TmFe4Ge2 (Pnnm) by r²SCAN → intraband plasma frequency 3.09 eV, root mean square (RMS) electron velocity on the Fermi surface 3.46 ×10⁵ m/s, ρλ 20.2 ×10⁻¹⁶ Ω m², minimum unscreened plasma frequency 2.61 eV, ωp,max 3.45 eV, resistivity–mean free path product along the best axis 18.5 ×10⁻¹⁶ Ω m²
Co2Ru2Ir5 (P-1) by r²SCAN → dNN(Co–Ir) 2.63 Å, shortest Ru–Ru distance 2.63 Å, dNN(Ru–Ir) 2.65 Å
Ca2MgGa6 (P-3m1) by r²SCAN → reflectance dip wavelength 600 nm, reflectance at the dip 62 %
Sn2GeSi (I-42d) by r²SCAN → electron mass m* in the basal (ab) plane 0.033 mₑ, conduction-band effective mass along c 0.033 mₑ
RbCuThTe3 (Cmcm) by r²SCAN+rVV10 → effective mass of holes in the a direction 0.32 mₑ, c-axis hole mass mh,c 1.4 mₑ, b-axis hole mass mh,b 6.0 mₑ
FePt6Cu5 (Immm) by r²SCAN → worst-axis ρ0λ 11.8 ×10⁻¹⁶ Ω m², transport spin polarization Pt 39 %
BaZnSnF6 (P3) by r²SCAN → conduction-band effective mass 0.84 mₑ
Hf4ZnC2N (R-3m) by r²SCAN → N(EF) 0.23 per eV per atom
YRh3Ge2 (Imma) by r²SCAN → unscreened free-carrier plasma energy ħω_p 2.41 eV, minimum unscreened plasma energy over polarizations 1.50 eV, lowest-energy plasmon 18.20 eV, localised surface plasmon Q factor (−ε1/ε2) for 633 nm light 0.18, total solar absorptance of an opaque surface 44 %, daylight transmission at 10 nm thickness 29 %
FeCoB2 (Pmc2_1) by r²SCAN → n(Fe 3d) per atom summed over filled states 6.8, mean energy of the filled iron 3d states measured from the Fermi level -2.82 eV, n(Co 3d) per atom summed over filled states 7.8, mean energy of the filled cobalt 3d states measured from the Fermi level -2.34 eV, n(B 2p) per atom summed over filled states 2.7, mean energy of the filled boron 2p states measured from the Fermi level -5.71 eV
CsMo(AsO4)2 (P-1) by r²SCAN+U → effective electron mass along a direction 8° from [010] 2.3 mₑ, effective electron mass at 8° to the a* axis 9.7 mₑ
AuGa (Pnma) by r²SCAN → volume-normalized absorption cross section of a small nanosphere in water (400–700 nm) 9.2 μm²/μm³, volume-normalized absorption cross section of a small nanosphere in water (700–1350 nm) 2.9 μm²/μm³